Calculated properties

With HISS, we obtain for the O-site N dopant in a-InGaZnO₄ (oxygen site, original nearest neighbors: Zn 1.96 Å, In 2.03 Å, In 2.08 Å) (remark: a learned potential made the glass; not checked against measurements, and a related check on crystals missed; one site in one model) a transition level below conduction band (+1/-1) of 1.23 eV and a transition level above valence band (+1/-1) of 2.04 eV.